Simulation summary

interstitial hydrogen near the Si(001)/SiO2 interface (model 2), 7.3 Å into the Si from interface 1, bonded to 2 Si at charge +1, bonded to 1 Si at charge -1 / DFT-r2SCAN (remark: one site in one model; a metastable level in HSE06; its depth differs with its charge; the same calculation in HSE06 missed its lab check) / 0/-1 trap level above the silicon valence band edge 0.51 eV
elementary step SiBrI2* + * → SiBrI* + I* on Mo3Si(110) with Si termination / harmonic transition-state theory on RPBE//rev-vdW-DF2 / log10 k_fwd (s⁻¹) at 200 °C 10.6 / log10 k_fwd (s⁻¹) at 300 °C 10.9 / log10 k_fwd (s⁻¹) at 400 °C 11.2 / 300 °C reverse rate constant per site at unit coverages, log10(k/s⁻¹) 10.8
the gas-phase reaction dmbd → CH3C(CH2)C(CH2)CH2 + H, dmbd: 2,3-dimethylbutadiene / ωB97M-V//PBE0-D3(BJ) (remark: not checked against measurements) / ΔH_298K of reaction 377.9 kJ mol⁻¹
Cu2O(100) model of the Cu native oxide, with 5.6 bridging OH sites per nm², reaction [C4H9O3P]H* + MoCl5 → [C4H9O3P]MoCl4* + HCl at a full inhibitor layer of butylphosphonic acid (bound by BuPO3H2 + OH* → PC4H10O3* + H2O; 5.6 per nm²), less one molecule per cell,, 1.43 nm² cell / HSE06-D3(BJ)//r2SCAN+rVV10 (remark: not checked against measurements; its electronic state is in doubt; the reference layer relaxed to a lower form) / reaction energy including product desorption, relative to the separated reactants 0.99 eV